Computed values

formula	system	method	remark	mole fraction (at the temperature where the vapor pressure is 1 Torr)
gaseous Nb2(OiPr)8(OMe)2 in the saturated vapor over solid Nb2(OiPr)8(OMe)2	molecular crystal, space group P-1, 1 formula unit per primitive cell, hypothetical packing copied from the Ta analogue	r2SCAN-D4//rev-vdW-DF2	the same calculation in rev-vdW-DF2 missed its lab check on differences between like compounds; melting and decomposition are ignored; this method overstates metal-organics' vapor pressures, on average over tenfold; a very soft mode may overstate the entropy and pressure	0.15